DFT-HSE06 run on cubic MgLaScIn (space group #216), Sc_La^{0}, cell size N_atoms = 32 finished: average DOS within approximately ±0.4 eV of the Fermi level = 0.593 states/eV per atom
r²SCAN+D3(BJ)+SOC run on tetragonal LaIr2B2N (space group #139) finished: average DOS within approximately ±0.4 eV of the Fermi level = 0.183 states/eV per atom
HISS+SOC run on rhombohedral BaRh2Zn(11-20) surface (space group #160), thickness t = 8.7 Å (remark: doubtful: it includes the strain energy of another functional's geometry) finished: surface energy = 1.12 J/m^2
DFT (LDA) run on orthorhombic CoTeI (space group #59) finished: average volume per atom = 25.1 Å³ per atom
r²SCAN+SOC run on rocksalt ZrN, Rh_Zr, on 1 of 16 sublattice sites (remark: doubtful: it includes the strain energy of another functional's geometry) finished: ΔE_sub = 4.40 eV
DFT-r2SCAN run on monoclinic Ag2CO3, Co_C, on 1 of 6 sublattice sites (remark: doubtful) finished: ΔE_sub = 2.88 eV
DFT-PBEsol run on trigonal YScSb2 (space group #164), V_Y^{0}, pure-element reservoirs, 36-atom supercell finished: formation energy = 4.43 eV
DD-r²SCANH run on monoclinic MgZn2S2Se (space group #8), V_Mg^{0}, cell size N_atoms = 36 finished: computed largest energy gap near the Fermi level = 2.757 eV, computed highest occupied to lowest unoccupied eigenvalue gap = 0.000 eV, M_tot per cell = 2 μB, maximum site-projected spin moment = 0.443 μB
BEEF-vdW run on SrIn4Ga3 (space group P4/mmm), neutral Sr vacancy, 32-atom cell finished: average DOS within approximately ±0.4 eV of the Fermi level = 0.349 states/eV per atom
DFT-PBEsol run on rhombohedral CaMgSc2Zn4 (space group #166), Sc_Zn^{0} (next to 3 Ca, 1 Mg, 4 Sc and 6 Zn), pure-element reservoirs, 32-atom supercell finished: formation energy = 1.40 eV
EAM (force field) run on ZrFePd4 (space group F-43m) finished: average volume per atom = 15.8 Å³ per atom
r²SCAN+SOC run on rhombohedral Au2Sn3(10-11) surface (space group #167), thickness t = 11.7 Å finished: average DOS within approximately ±0.2 eV of the Fermi level = 0.447 states/eV per atom
DD-PBE0 run on monoclinic Cd2Zn4S5Se (space group #8), Cd_i^{0}, cell size N_atoms = 36 finished: computed largest energy gap near the Fermi level = 0.869 eV, computed highest occupied to lowest unoccupied eigenvalue gap = 0.684 eV
DFT-r2SCAN run on rhombohedral InBiO2(11-20) surface (space group #166), thickness t = 8.4 Å finished: surface energy = 0.94 J/m^2
DFT-PBEsol run on monoclinic Ni6AuZn5 (space group #10), Au_Ni^{0} (next to 2 Au, 4 Ni and 6 Zn), cell size N_atoms = 24 finished: average DOS within approximately ±0.4 eV of the Fermi level = 0.402 states/eV per atom
DFT-PBEsol run on L12 Pt3Ag(311) surface (space group #221), thickness t = 4.8 Å finished: surface energy = 1.95 J/m^2
DFT (LDA) run on orthorhombic Sn2Pb2GeSTe4 (space group #44) finished: direction-averaged hole mass m_h (harmonic mean) = 0.080 m0, excess enthalpy over a mechanical mixture of Cm Sn2Ge3STe4 and Cm Sn2Pb3STe4 = -7.301 meV atom⁻¹
mBEEF run on Zr2AgS4 (space group I41/amd), Sc substituting for Zr, 1 in 8 finished: average DOS within approximately ±0.4 eV of the Fermi level = 0.359 states/eV per atom
mBEEF run on TiRuRhZn, film, in (110) orientation,, ≈8 Å thick, Rh → Ir substitution at the outermost Rh sites finished: average DOS within approximately ±0.2 eV of the Fermi level = 0.577 states/eV per atom
DFT-HSE06 run on monoclinic CuNiO2(100) surface (space group #12), thickness t = 4.8 Å (remark: doubtful: this k-mesh is coarse for a metal) finished: E_vac − E_CBM = 3.33 eV
rVV10 run on Ge2ZrF8 (space group C2/m) (remark: without LO-TO splitting) finished: highest optical phonon frequency at Γ = 566 1/cm
PET-OMat-S (machine-learned potential) run on orthorhombic YRh2B2C (space group #69) finished: average volume per atom = 12.4 Å³ per atom
DFT-PBEsol run on HfCuZn (space group P-6m2) finished: average DOS within approximately ±0.4 eV of the Fermi level = 0.656 states/eV per atom
optB88-vdW run on trigonal Pt2Bi3Te (space group #147), Se_Te, on 1 of 6 sublattice sites (remark: doubtful: it includes the strain energy of another functional's geometry) finished: ΔE_sub = -0.05 eV